amorphous SiO₂ with 4.1×10¹⁴ OH/cm², reaction O-[C6H15Si]* + HfCp(NMe2)3 → O-Hf(C5H5)(NMe2)2* + [C6H15Si]NMe2 (HfCp(NMe2)3 = (cyclopentadienyl)tris(dimethylamido)hafnium) at a full inhibitor layer of butyl(dimethylamino)dimethylsilane (bound by SiMe2(nBu)(NMe2) + H* → SiC6H15* + C2H7N; 2.1 per nm²), simulation cell cross-section 1.45 nm² by r²SCAN+rVV10 (remark: not checked against measurements; a higher saddle may lie on the way; from a constrained structure, not a true saddle; one patch of a glass that a learned potential made; the slab has a lower form) -> apparent activation energy relative to the separated reactants 2.24 eV, E_TS − E_IS, with the adsorbed state as initial state (IS) 3.00 eV
bare Cu(111), reaction Ru(tmm)(CO)3 → Ru(tmm)(CO)2* + CO* (Ru(tmm)(CO)3 = tricarbonyl(trimethylenemethane)ruthenium) at a full inhibitor layer of benzenethiol (bound by PhSH → C6H5S* + ½ H2; 5.4 per nm²), 1.48 nm² cell by r²SCAN+rVV10 (remark: not checked against measurements; a surface atom is drawn up, over an unknown barrier; from a constrained structure, not a true saddle) -> apparent activation energy relative to the separated reactants 2.84 eV, E_TS − E_IS, with the adsorbed state as initial state (IS) 3.24 eV, inhibitor-induced shift in transition-state energy (inhibited minus uninhibited surface, each at its best site) 3.60 eV
bare Ru(0001), reaction Hf(NMe2)4 → Hf(NMe2)3* + NMe2* (Hf(NMe2)4 = tetrakis(dimethylamido)hafnium) at a full inhibitor layer of 1-hexyne (bound by BuCCH → C6H9* + ½ H2; 6.3 per nm²), less one molecule per cell,, 1.57 nm² cell by rev-vdW-DF2//r²SCAN+rVV10 (remark: not checked against measurements; from a constrained structure, not a true saddle) -> apparent activation energy relative to the separated reactants 5.73 eV, E_TS − E_IS, with the adsorbed state as initial state (IS) 6.24 eV, inhibitor-induced shift in transition-state energy (inhibited minus uninhibited surface, each at its best site) 8.29 eV
amorphous Si₃N₄ with 4.3×10¹⁴ cm⁻² NH₂ and 4.3×10¹⁴ cm⁻² NH, reaction N-H* + Ru(PhEt)(Et-chd) → N-Ru(PhEt)(Et-chd·H)* (Ru(PhEt)(Et-chd) = (1-ethyl-1,4-cyclohexadiene)(ethylbenzene)ruthenium), simulation cell cross-section 1.16 nm² by HSE06-D3(BJ)//r²SCAN+rVV10 (remark: r2SCAN+rVV10 missed its lab check on barriers; a lower path may exist; its edge-sharing tetrahedra may be unusually reactive; one patch of a glass that a learned potential made; the slab has a lower form) -> apparent activation energy relative to the separated reactants 0.88 eV
clean molybdenum (110) surface, reaction Ru(EtCp)2 → C14H17Ru* + H* (by C-H scission; Ru(EtCp)2 = bis(ethylcyclopentadienyl)ruthenium) at a full inhibitor layer of trimethoxy(propyl)silane (bound by Si(nPr)(OMe)3 → SiC5H13O2* + CH2O* + ½ H2; 2.0 per nm²), simulation cell cross-section 1.54 nm² by rev-vdW-DF2//r²SCAN+rVV10 (remark: not checked against measurements; an unconfirmed saddle) -> apparent activation energy relative to the separated reactants 0.47 eV, E_TS − E_IS, with the adsorbed state as initial state (IS) 1.16 eV, inhibitor-induced shift in transition-state energy (inhibited minus uninhibited surface, each at its best site) 3.16 eV
Si₂₈B₂₄N₅₄C₈H₁₀ model of amorphous SiBCN with 8 at.% hydrogen, reaction B-N + H2O → B-OH + H-N of one molecule with one B-N bond, representative site, bond length 1.49 Å, first shell of attacked B: 2 N + 1 C, first shell of leaving N: 1 B + 2 Si at 104° and 129° to the bond by rev-vdW-DF2 on r²SCAN+rVV10 geometries (remark: barely checked against measurements; the glass is a bond-switching model; this glass's gap and easiest reactions may be those of defects; probably about 0.2 eV too low, to judge by coupled cluster on molecules) -> transition state energy E_TS (referenced to the free gas and pristine glass) 0.91 eV, activation energy relative to the molecule's lowest-energy state next to the bond 1.61 eV
amorphous HfO₂ with 6.7×10¹⁴ OH/cm², reaction O-H* + Ru(EtCp)2 → O-Ru(EtCp)* + EtCpH (Ru(EtCp)2 = bis(ethylcyclopentadienyl)ruthenium) at a full inhibitor layer of ethanol (bound by EtOH + OH* → C2H5O* + H2O; 5.9 per nm²), less one molecule per cell,, simulation cell cross-section 1.19 nm² by optB88-vdW//r²SCAN+rVV10 (remark: not checked against measurements; an unconfirmed saddle; one patch of a glass that a learned potential made) -> apparent activation energy relative to the separated reactants 1.37 eV, E_TS − E_IS, with the adsorbed state as initial state (IS) 2.53 eV, inhibitor-induced shift in transition-state energy (inhibited minus uninhibited surface, each at its best site) 0.97 eV
clean cobalt (0001) surface, reaction [C5H14NSi]* + CoCp2 → C5H5* + [C5H14NSi]Co(C5H5)* (CoCp2 = bis(cyclopentadienyl)cobalt) at a full inhibitor layer of (dimethylamino)trimethylsilane (bound by SiMe3(NMe2) → SiC5H14N* + ½ H2; 2.0 per nm²), simulation cell cross-section 1.47 nm² by rev-vdW-DF2//r²SCAN+rVV10 (remark: not checked against measurements; from a constrained structure, not a true saddle) -> apparent activation energy relative to the separated reactants 2.06 eV
amorphous InGaZnO4 with 6.9 OH per nm², reaction O-H* + Hf(NMe2)4 → O-Hf(NMe2)3* + HNMe2 (Hf(NMe2)4 = tetrakis(dimethylamido)hafnium) at a full inhibitor layer of aniline (bound by aniline + OH* → C6H6N* + H2O; 4.3 per nm²), 1.16 nm² cell by r²SCAN+rVV10 (remark: not checked against measurements; a higher saddle may lie on the way; may be too low, as electrons probably enter the slab's coarsely sampled conduction band; one patch of a glass that a learned potential made; the slab has a lower form) -> apparent activation energy relative to the separated reactants 3.00 eV, E_TS − E_IS, with the adsorbed state as initial state (IS) 3.85 eV, inhibitor-induced shift in transition-state energy (inhibited minus uninhibited surface, each at its best site) 4.98 eV
porous organosilicate glass (SiCOH) with a CH3:Si ratio of 2:3 (Si₂₇C₁₈O₄₅H₅₄ model), reaction Si-CH3 + HF → Si-F + CH4 of one molecule with one Si-CH3 bond, at one 1.84 Å bond picked for a low transition state, with the attacked Si bonded to O at 1.62, O at 1.62, O at 1.63 and C at 1.84 Å, and the leaving C to H at 1.09, H at 1.10, H at 1.10 and Si at 1.84 Å at angles of 110°, 111° and 111° to the bond by PBE0-D3(BJ) on r²SCAN+rVV10 geometries (remark: barely checked against measurements; the glass is a bond-switching model; probably about 0.2 eV too low, to judge by coupled cluster on molecules) -> transition state energy E_TS (referenced to the free gas and pristine glass) 1.47 eV, activation energy relative to the molecule's lowest-energy state next to the bond 1.86 eV
hydrogenated silicon nitride glass (SiN:H, H atomic fraction 20%) represented by Si₄₄N₆₂H₂₆, reaction Si-H + H2S → Si-SH + H2 of one molecule with one Si-H bond, lowest of all such bonds tested by PBE0-D3(BJ) on r²SCAN+rVV10 geometries (remark: barely checked against measurements; the glass is a bond-switching model; probably about 0.2 eV too low, to judge by coupled cluster on molecules) -> transition state energy E_TS (referenced to the free gas and pristine glass) 0.95 eV
a-MoO₃ with 4.1 OH/nm² (Mo native oxide model), reaction Ru(tmm)(CO)3 → Ru(tmm)(CO)2* + CO (Ru(tmm)(CO)3 = tricarbonyl(trimethylenemethane)ruthenium) at a full inhibitor layer of 3-hexyne (bound by hexyne + H* → C6H11*; 2.7 per nm²), less one molecule per cell,, simulation cell cross-section 1.46 nm² by optB88-vdW//r²SCAN+rVV10 (remark: not checked against measurements; an unconfirmed saddle; one patch of a glass that a learned potential made) -> apparent activation energy relative to the separated reactants 0.90 eV, E_TS − E_IS, with the adsorbed state as initial state (IS) 1.95 eV, inhibitor-induced shift in transition-state energy (inhibited minus uninhibited surface, each at its best site) -0.01 eV